Computed values

- hydrogen-terminated germanium (111) with one Ge-H bond per top-layer atom, etch step (*Ge)GeH(OH)2 → *GeH + Ge(OH)2(g) (Ge(OH)2 leaving), computational cell spanning 1.25 nm² in the surface plane: RPBE//r2SCAN+rVV10 (remark: r2SCAN+rVV10 missed its lab check on barriers) activation energy E_a 1.66 eV, E(TS) − E(adsorbed products) 1.40 eV
- RuO2 (P4_2/mnm), F(i), ground-state configuration, 3 Ru and 4 O around F, matrix O forced out of lattice positions: DFT-r2SCAN (remark: run without spin, though r2SCAN would give the crystal moments) ħω_min of the three F normal modes (frozen host) 31 meV, intermediate ħω of the three localized F modes in a rigid host lattice 53 meV, vibrational quantum hν of F in a rigid host (stiffest of three modes) 63 meV